We ran r2SCAN+rVV10 on the V_O⁰ defect (next to 1 Ge and 2 Sn) in ordered Sn0.5Ge0.5O2 [C2/m] (supercell size: 36 atoms) and found that its calculated widest gap near the Fermi level is 2.194 eV and its calculated gap between filled and empty levels is 2.194 eV.